compound & symmetry & system & functional & remark & energy difference ΔE with respect to the Cmm2 ordered configuration [meV/atom] \\
\hline
ordered In0.5Ga0.5P0.25As0.75 & Cmm2, no. 35 & P1-type order, 67% pairs of dissimilar atoms & r2SCAN & - & 0.000 \\
NbLi3S2Se2 & Cc, no. 9 & - & r2SCAN & doubtful: a label or description may not fit the structure that was computed & 0.983 \\